Task: estimate the PBEsol result for ZrHfGe2O8 [I-4, no. 82].
Answer: ΔE_mix vs. I41/a HfGeO4 and I41/a ZrGeO4 0.109 meV/atom